Simulation summary

When t-Hf₀.₅Zr₀.₅O₂:Lu (P42/nmc) with 6.25% Lu on the cation sublattice and 1.56% charge-compensating V_O on the O sublattice (epitaxially strained to the (111) plane of the polar phase at 0% biaxial strain, in its own lowest-energy orientation, single Hf₁₅Zr₁₅Lu₂O₆₃ SQS) is calculated with PBEsol (remark: the same calculation in r2SCAN+rVV10 missed its lab check), the mean static permittivity (at fixed strain) is 46.5, the static permittivity normal to the film (at fixed strain, with its fourfold axis at about 55° to the film's normal) is 44.6, the lowest principal static permittivity (at fixed strain) is 21.2, the middle principal static permittivity (at fixed strain) is 57.9 and the highest principal static permittivity (at fixed strain) is 60.3.
When Mn_{Mg} in magnesium oxide (MgO) (+2 charge state with 3 unpaired e⁻, excluding scattering by free carriers) is calculated with PBEsol (partly with r2SCAN force constants) + T-matrix and Boltzmann transport (remark: the same calculation in r2SCAN missed its lab check on dopants that give free carriers; the defect's scattering is probably a little low; leaves out scattering by the defect's spin or reorientation), the lattice thermal conductivity at 300 K (1e17 defects/cm³) is 54.2 W/(m K), the lattice thermal conductivity at 300 K (1e18 defects/cm³) is 54.1 W/(m K), the lattice thermal conductivity at 300 K (1e19 defects/cm³) is 52.8 W/(m K), the lattice thermal conductivity at 300 K (1e20 defects/cm³) is 44.2 W/(m K) and the lattice thermal conductivity at 300 K (1e21 defects/cm³) is 25.1 W/(m K).
We ran HSE06 on r2SCAN+rVV10 geometries on polar orthorhombic (Pca21) ZrO2 with Gd on 6.25% of the cation sites and compensating vacancies on 1.56% of the O sites ((111) film at -2% biaxial strain, one quasi-random Zr30Gd2O63 cell, lowest unconstrained path found for polarization reversal in 32 formula units) (remark: not checked against measurements; the polar phase is strongly distorted) and found that its switching barrier is 17.0 meV per formula unit.
When F on O's site next to a vacancy of O in monoclinic HfO2 in P21/c (on the O site with 3 Hf neighbours at a mean 2.08 Å and the O site with 3 Hf neighbours at a mean 2.08 Å, net spin 0 μB at charge +3 and 1 μB at charge +2) is calculated with HSE06 (remark: the pair isn't bound at some charges; such values missed their lab check), the relaxation energy (charge +3, from the geometry of charge +2) is 1.31 eV, the Huang Rhys factor (charge +3, from the geometry of charge +2) is 44, the effective phonon energy (charge +3, along the +3/+2 configuration coordinate) is 25 meV, the relaxation energy (charge +2, from the geometry of charge +3) is 1.30 eV, the Huang Rhys factor (charge +2, from the geometry of charge +3) is 43 and the effective phonon energy (charge +2, along the +3/+2 configuration coordinate) is 26 meV.
We ran B3LYP-D4/C-PCM on Si(NH₂)₃-NHBH₂ in an aqueous medium (dash indicates the target bond, before onset of attack) and found that its Si-N distance (bond to the leaving group) is 1.760 Å.
When Moᵢ in cubic dysprosia is calculated with r2SCAN with HSE06 band edges (remark: a lower state may be missing; less sure for a partly filled d or f shell; an unsure finite-size correction; the host's gap may be too narrow), the transition level above valence band (+6/+5) is 0.90 eV, the transition level below conduction band (+6/+5) is 4.55 eV, the transition level above valence band (+3/+2) is 2.92 eV and the transition level below conduction band (+3/+2) is 2.54 eV.
We ran r2SCAN+rVV10 on a Ga dangling bond (backed by three N) near the interface of SiO2 on GaN(1-100) (0.7 Å into the GaN from interface 1, total charge 0, reaction: Ga• + H2 → Ga-H + H) (remark: one path at one site in one model; a doubtful saddle; no saddle lies above both ends; not checked against measurements) and found that its forward barrier is 0.93 eV.
When a Ga atom (neighbours O at 1.80, 1.85, 1.85 and 1.93 Å; nearest metal In at 2.92 Å; 2.48 Å from the defect) at an O vacancy (charge +2; the missing O was bonded to 1 In and 2 Ga; nearest metals Ga at 2.1 Å, In at 2.4 Å, Ga at 2.5 Å, Ga at 3.2 Å and Ga at 3.4 Å) in a-In–Ga–Zn–O with cation ratio In:Ga:Zn = 1:2:1 is calculated with LAK ΔSCF on r2SCAN geometries (remark: not checked against measurements; a learned potential made the glass; without the cell's charged background, about 0.2 eV higher per unit of positive charge), the core-level Ga 2p binding-energy shift (relative to its element's mean in the defect-free film) is 0.46 eV.